Calculated properties

α-cristobalite SiO₂(101) surface with 4.9 single silanol groups per nm², band of the C-O stretch of CO bonded to Ru (the higher in wavenumber of 2 such; one mode per cell) at the reacting site after the step O-Ru(C5H5)(CO)2* + H2O → O-Ru(OH)(CO)2* + CpH (earlier: RuCpEt(CO)2 binds at O-H and loses Et as C2H6), 1.6 nm² surface cell / PBEsol (remark: such values missed their lab check in r2SCAN+rVV10; the product may have lower forms) / harmonic normal-mode frequency 2100 cm-1